1. rhombohedral MgZnSe2 in No. 160, +1.5% uniaxial strain along [11-20]: PET-OMat-S+D3(BJ) (machine-learned potential) strain energy 0.976 meV atom⁻¹, stress along the uniaxial loading direction (positive for tension) 0.840 GPa
2. Mo2S3Se, ultrathin sheet, -1.2% biaxial strain in its plane: Stillinger-Weber (force field) strain energy 3.505 meV atom⁻¹, avg. in-plane σ_2D (tension > 0) -1.665 N/m
3. Al2NP in R3m, -1.2% biaxial strain in the (0001) plane: vdW-DF-cx strain energy 2.715 meV atom⁻¹, direction-averaged in-plane stress σ_ip (positive for tension) -2.350 GPa
4. aluminium nitride, +1.5% biaxial strain in the (0001) plane, other dimensions held: MEAM (force field) strain energy 7.464 meV atom⁻¹, direction-averaged in-plane stress σ_ip (positive for tension) 7.340 GPa
5. orthorhombic Ru4IrNi3 in No. 42, -3% biaxial strain in the (010) plane: PET-OMat-S (machine-learned potential) strain energy 38.59 meV atom⁻¹, direction-averaged in-plane stress σ_ip (positive for tension) -17.24 GPa
6. Au4O3S3 in C2, +1% biaxial strain in the (001) plane: LDA strain energy 1.038 meV atom⁻¹, direction-averaged in-plane stress σ_ip (positive for tension) 1.184 GPa
7. orthorhombic W3N8 in No. 65, +1% biaxial strain in the (100) plane, other dimensions held: SevenNet-0 (machine-learned potential) (remark: doubtful: it relaxed to a cell whose proportions differ from the given one's by over 8%) strain energy 4.096 meV atom⁻¹, direction-averaged in-plane stress σ_ip (positive for tension) 4.960 GPa
8. WS2 in P63/mmc, +2% biaxial strain in the (0001) plane, other dimensions held: vdW-DF-cx strain energy 12.79 meV atom⁻¹, direction-averaged in-plane stress σ_ip (positive for tension) 5.579 GPa
9. Co2Ni2GeSi3 in Pm, +2% uniaxial strain along [001], other dimensions held: GFN1-xTB (tight binding) strain energy 2.507 meV atom⁻¹, stress along the uniaxial loading direction (positive for tension) 3.037 GPa
10. NbV2MoS6 in R3, +1.5% biaxial strain in the (0001) plane, other dimensions held: MACE-MPA-0 (machine-learned potential) strain energy 3.241 meV atom⁻¹, direction-averaged in-plane stress σ_ip (positive for tension) 1.931 GPa
11. rhombohedral GaAlAsSb in No. 160, +2.4% biaxial strain in the (0001) plane: PET-OMAD-S (machine-learned potential) strain energy 10.27 meV atom⁻¹, direction-averaged in-plane stress σ_ip (positive for tension) 2.578 GPa
12. rhombohedral Zn2SnSiO6 in No. 146, +1.6% biaxial strain in the (0001) plane: PET-OMAD-S (machine-learned potential) strain energy 6.800 meV atom⁻¹, direction-averaged in-plane stress σ_ip (positive for tension) 6.563 GPa
13. tetragonal K3Ta2NbO9 in No. 123, -1% biaxial strain in the (110) plane: MACE-MPA-0 (machine-learned potential) strain energy 2.878 meV atom⁻¹, direction-averaged in-plane stress σ_ip (positive for tension) -3.556 GPa
14. TiSiO4 in Cmmm, -2.25% uniaxial strain along [100], other dimensions held: rigid-ion Morse (force field) strain energy 7.276 meV atom⁻¹, stress along the uniaxial loading direction (positive for tension) -11.44 GPa
15. CuAu-ordered InGaP2 in P-4m2, +1.5% uniaxial strain along [110]: GFN1-xTB (tight binding) strain energy 1.025 meV atom⁻¹, stress along the uniaxial loading direction (positive for tension) 0.941 GPa
16. ilmenite nickel titanium oxide in No. 148, -2.4% uniaxial strain along [1-100]: rigid-ion Morse (force field) strain energy 5.260 meV atom⁻¹, stress along the uniaxial loading direction (positive for tension) -6.843 GPa